When Sr2TiRuO6 (Fm-3m) is calculated with HSEsol (remark: doubtful: the run may have ended in a false, metastable or unconverged electronic or spin state), the density of states N(E) averaged over approximately EF ± 0.4 eV is 0.162 states/eV per atom, the spin polarisation in the vicinity of the Fermi level is -100 % and the largest normal-mode wavenumber at the simulation cell's Brillouin-zone center is 1103 1/cm.